| Crystal | Symmetry | Method | Inverse volume compressibility [GPa] |
|---|---|---|---|
| PbSc$_{2}$S$_{4}$ | #62 | r²SCAN | 72.8 |